Crystal, Symmetry, Functional, Mean plasma energy ħω_p [eV]
La4Sb3S, R-3m, "r²SCAN+rVV10, from the Fermi surface", 2.57
Ti-Re compound Ti₃Re, "Fm3̄m, #225", "r²SCAN, from the Fermi surface", 6.10